Simulation summary

- CaNi$_2$B$_2$ (Fddd): GGA-PBE enthalpy of formation -0.3 eV atom⁻¹
- ordered WS$_{1.5}$Te$_{0.5}$ (Pmn2$_1$): rev-vdW-DF2 enthalpy of formation -0.7 eV atom⁻¹
- ordered Sc$_{0.5}$Al$_{0.5}$N (C2/m): GGA-PBE enthalpy of formation -1.5 eV atom⁻¹
- B-phase vanadium(IV) oxide: GGA-PBE enthalpy of formation -2.4 eV atom⁻¹; vs measured: V2O4 (P21/c): formation enthalpy = -342 kcal/mol (298 K)
- Nb$_2$Mo$_2$Ge$_3$Si$_5$ (Amm2): AM05 enthalpy of formation -0.5 eV atom⁻¹
- CdBeSSe (Pmm2): LDA (remark: doubtful: it includes the strain energy of another functional's geometry) enthalpy of formation -0.7 eV atom⁻¹
- PbHgSSe (P3m1): GGA-PBE enthalpy of formation -0.3 eV atom⁻¹
- Ta$_2$WSi$_3$C$_6$ (P3m1): PET-OMAD-S (machine-learned potential) enthalpy of formation 0.1 eV atom⁻¹
- BeCo2Ge (Fm-3m): GGA-PBE (remark: doubtful: it includes the strain energy of another functional's geometry) enthalpy of formation -0.2 eV atom⁻¹
- Cu$_2$FI (P3m1): SevenNet-0 (machine-learned potential) (remark: doubtful: it relaxed to a cell whose proportions differ from the given one's by over 8%) enthalpy of formation -0.5 eV atom⁻¹
- Hg$_2$CdSTe$_2$ (Imm2): SevenNet-0 (machine-learned potential) enthalpy of formation -0.3 eV atom⁻¹
- MoFe (P4/mmm): GGA-PBEsol (remark: doubtful: it includes the strain energy of another functional's geometry) enthalpy of formation 0.2 eV atom⁻¹
- TeSe (P1), P1 order with 67% unlike pairs: GGA-PBE (remark: doubtful: it includes the strain energy of another functional's geometry) enthalpy of formation 0.0 eV atom⁻¹
- HfTiW2Mo2 (Imm2): PET-MAD-S 1.6 (machine-learned potential) enthalpy of formation -0.1 eV atom⁻¹
- BiSbCl (Cm): LDA (remark: doubtful: it includes the strain energy of another functional's geometry) enthalpy of formation -0.4 eV atom⁻¹
- Cd$_5$Hg$_5$S$_2$Se$_8$ (Cm): PET-MAD-S 1.6 (machine-learned potential) enthalpy of formation -0.5 eV atom⁻¹